| Crystal | Space group | Functional | Computed band gap [eV] |
|---|---|---|---|
| tetragonal Sc₂RuZn₂ intermetallic | I4/mmm, tetragonal | AM05 | 0.0 |
| monoclinic ordered CaI₀.₅Cl₁.₅ | Cm, monoclinic | DD-RSH-CAM | 7.2 |
| SrBeSbH | P3m1 | PBEsol | 1.4 |
| monoclinic RhTeS₂ | C2/m, monoclinic | HSE06 | 0.0 |